DFT results

According to RPBE//rev-vdW-DF2, the bond-breaking step N<sub>2</sub>O* → NO* + nitrogen adatom on rhodium (111) with a preadsorbed CH<sub>2</sub>CHCH<sub>2</sub> density of 3.0 nm⁻² (supercell area of 1.01 nm²) (remark: not checked against measurements) has a reaction energy at infinite separation of the adsorbed species of -1.56 eV.